NiSn$_{4}$ in I4/mmm, -2.4% biaxial strain in the (001) plane
functional: r2SCAN
lattice parameter a: 4.280 Å
unit cell dimension c: 12.42 Å
density ρ: 7.787 g/cm^3
mean distance to the closest neighbouring atom: 2.671 Å
min. Sn–1NN distance: 2.671 Å
maximum first-shell bond length around tin: 3.198 Å

TaW2VP4 in P-6m2
functional: r2SCAN
basal-plane resistivity due to electron-phonon scattering at room temperature: 19.00 μΩ·cm
electron-phonon coupling strength λ: 0.300
average distance an electron travels between collisions at room temperature: 7.336 nm

HfRuIrAl in F$\bar{4}$3m
functional: HSEsol
remark: doubtful
conduction-band effective mass: 0.21 mₑ

TaNb2N3 in Cm
functional: PBEsol
volume: 10.6 Å³/atom

ordered Hg$_{0.6}$Zn$_{0.4}$Te in I$\bar{4}$m2, +1.2% uniaxial strain along [001]
functional: r2SCAN+D3(BJ)
elastic strain energy: 0.419 meV/atom
uniaxial normal stress (compression negative): 0.357 GPa

Sr2Ir2ZnCd3 in Pm
functional: PBEsol
bulk elastic modulus: 57 GPa

TlCoCl$_{3}$ in P6$_{3}$/mmc
functional: HSE06
maximum site-projected spin moment: 2.706 μB

TiIr in Pnma
functional: PBEsol
formation energy from the elements: -0.78 eV atom⁻¹

Heusler ZrNi2In in Fm-3m
functional: LDA
formation energy from the elements: -0.46 eV atom⁻¹

TaV$_{2}$C$_{2}$ in R$\bar{3}$m, on the lattice of HfV2C2
functional: r2SCAN+SOC
DOS within ~0.2 eV of E$_{F}$: 0.554 states/eV per atom

ordered Mg$_{2}$Sn$_{0.5}$Si$_{0.5}$O$_{4}$ in F$\bar{4}$3m
functional: PBEsol
Hill-averaged Poisson ratio: 0.283
polycrystalline longitudinal elastic wave velocity v$_{l}$: 7.908 km s⁻¹
aggregate shear-wave velocity V$_{S}$: 4.353 km s⁻¹
Debye temperature from elastic constants: 661.1 K

ordered Sr$_{0.5}$Ca$_{0.5}$N$_{6}$ in F222
functional: SG4
remark: doubtful
m$_{h}$* (harmonic average over directions): 5.095 mₑ

Hf2GaP in Cmcm
functional: PET-OMat-S (machine-learned potential)
formation energy from the elements: -0.89 eV atom⁻¹

IrRhCdAl in F$\bar{4}$3m
functional: LDA+SOC
remark: without LO-TO splitting
highest phonon wavenumber at q = 0 (without LO–TO splitting): 264 cm^-1

ScPdGa in P-6m2
functional: PET-OMat-S (machine-learned potential)
elastic stiffness constant C$_{44}$: 30.54 GPa
Hill-averaged Poisson ratio: 0.339
polycrystalline longitudinal elastic wave velocity v$_{l}$: 4.522 km s⁻¹
aggregate shear-wave velocity V$_{S}$: 2.233 km s⁻¹
Debye temperature from elastic constants: 286.4 K

Zr8Pt2AgAu in I4/mmm, -0.8% biaxial strain in the (100) plane
functional: r2SCAN
calculated VBM–CBM gap: 0.00 eV

Ti4N3 in Cmmm, -2.25% uniaxial strain along [010]
functional: PBEsol
volume: 10.4 Å³/atom

Mg$_{2}$AuAg in I$\bar{4}$m2
functional: PBEsol
c-axis unscreened plasma energy: 5.168 eV
bulk resistivity × MFP, directional mean: 13.81 10⁻¹⁶ Ω m²
resistivity–mean free path product in the basal plane: 12.30 10⁻¹⁶ Ω m²
c-axis resistivity scaling figure of merit (ρ$_{0λ}$): 18.34 10⁻¹⁶ Ω m²
E − E(Fm$\bar{3}$m): 42.95 meV/atom
Hill-averaged Poisson ratio: 0.325

ScRhCuSi2 in F222
functional: HSEsol+SOC
calculated VBM–CBM gap: 0.00 eV

LaPdAuZn in R3m
functional: PBEsol
formation energy from the elements: -0.67 eV atom⁻¹

InGa$_{6}$P$_{7}$ in R3m, +2% biaxial strain in the (0001) plane
functional: HSE06
perpendicular strain ε$_{⊥}$ along the (0001) normal: -0.866 %

Ti4SeS in P-6m2
functional: PET-MAD-S 1.6 (machine-learned potential)
Voigt–Reuss–Hill shear modulus: 71.54 GPa
Young's modulus E in the Hill approximation: 179.5 GPa
elastic stiffness constant C$_{11}$: 192.1 GPa
elastic stiffness constant C$_{12}$: 71.25 GPa
elastic stiffness constant C$_{13}$: 81.14 GPa
elastic stiffness constant C$_{33}$: 257.3 GPa

Cu$_{2}$Co$_{2}$PtNi in P4/mmm, +1% biaxial strain in the (001) plane
functional: EAM (force field)
lowest Γ-point phonon frequency excluding acoustic modes (imaginary reported as negative): 78.73 cm^-1

MnAl$_{2}$Te$_{4}$ in I$\bar{4}$2m, +2.25% shear strain between [001] and [110]
functional: r2SCAN+rVV10
maximum site-projected spin moment: 4.466 μB
elastic strain energy: 1.010 meV/atom
shear stress component: 0.462 GPa

ZnAl in R$\bar{3}$m
functional: PBEsol
remark: doubtful
mean Fermi speed: 11.46 10⁵ m/s

NaMnCl3 in R-3, +3% biaxial strain in the (11-20) plane
functional: HSE06
net magnetization: 1.00 μ_B/atom

MnAl$_{2}$S$_{2}$Se$_{2}$ in P1
functional: DD-RSH-CAM
calculated VBM–CBM gap: 4.00 eV

Pb3ZnSnTe5 in R3m, on the lattice of Pb3CdSnTe5
functional: PET-OMAD-S (machine-learned potential)
remark: without LO-TO splitting
highest phonon wavenumber at q = 0 (without LO–TO splitting): 128 cm^-1

FeS in P4/nmm
functional: r2SCAN+D3(BJ)
lattice parameter a: 3.552 Å
unit cell dimension c: 4.989 Å
density ρ: 4.638 g/cm^3
mean distance to the closest neighbouring atom: 2.144 Å
mean nearest-neighbour (NN) distance of iron for a coordination number of 4: 2.144 Å
measured: a = 3.684 Å (mackinawite), density = 4.3 g/cm³ (mackinawite, natural mineral, minor Ni, calculated from X-ray cell)

IrPtSn$_{4}$ in P4/mmm, +1.6% biaxial strain in the (001) plane
functional: r2SCAN+SOC
remark: doubtful
elastic strain energy: 4.908 meV/atom

Ni$_{2}$AuAg in Fm$\bar{3}$m, on the lattice of Ni2AuSn
functional: AM05
remark: without LO-TO splitting
highest phonon wavenumber at q = 0 (without LO–TO splitting): 198 cm^-1

Cs$_{2}$MoOF$_{5}$ in I4mm
functional: PBEsol+SOC
maximum site-projected spin moment: 0.846 μB
largest absolute orbital contribution to an atom's magnetic moment: 0.054 μB